First-principles data

Calculations on AgCl6KRe (P-31c, #163) with r2SCAN+rVV10 yield an average Bader volume of K of 21.4 Å3, an average Bader volume of Ag of 20.2 Å3, an average Bader volume of Re of 13.4 Å3 and an average Bader volume of Cl of 31.4 Å3.